Compound & Symmetry & Functional & Remark & Result \\
\hline
GaAlCuLiSe4 & Aem2 & r2SCAN meta-GGA & doubtful & hole effective mass (harmonic mean over directions) 0.673 m₀ \\
Pd4CuSe & C2/m & r2SCAN meta-GGA & - & density of states N(E) averaged over approximately EF ± 0.2 eV 0.561 states/eV per atom \\
Ba2SrZr2HfO9 & P-3m1 & DFT (PBEsol) & - & average volume per atom 14.3 A^3/atom \\
C16H12Te2 & P21 & r2SCAN+D3(BJ) & - & formation enthalpy 0.03 eV/atom \\